DFT results

DFT-PBEsol gives ZrNb4N5 (No. 166) a density ρ of 8.253 g/cm^3, a nearest-neighbor distance averaged over all atoms of 2.196 Å, a cell parameter a of 3.118 Å, a c of 38.20 Å and a mean distance d_avg of the 6 nearest atoms from the Nb site of 2.196 Å.
DFT-PBE predicts that InSc3Y2As6 (No. 8) has a density ρ of 5.352 g/cm^3, a nearest-neighbor distance averaged over all atoms of 2.789 Å, a cell parameter a of 17.49 Å, a b of 3.999 Å, a c of 7.988 Å and an angle β between the conventional lattice vectors a and c of 103.1 deg.
DFT-r2SCAN gives spinel Y2CdS4 (Fd-3m) (-1.5% biaxial strain in the (001) plane) a density ρ of 3.953 g/cm^3, a nearest-neighbor distance averaged over all atoms of 2.605 Å, a distance from sulfur to the closest atom in its first coordination shell of 2.557 Å, a longest center-to-vertex distance in the S coordination polyhedron of 2.740 Å and a strain component in the direction normal to (001) of 1.825 %. Measurements on unstrained Y2CdS4 (spinel, Fd-3m) find a density of 3.94 g/cm³ (X-ray density).
rev-vdW-DF2 predicts that GeZnSSe (Amm2) has a density ρ of 5.104 g/cm^3, a nearest-neighbor distance averaged over all atoms of 2.569 Å, a cell parameter a of 3.551 Å, a b of 3.533 Å, a c of 12.92 Å and a mean distance d_avg of the 6 nearest atoms from the Ge site of 2.784 Å.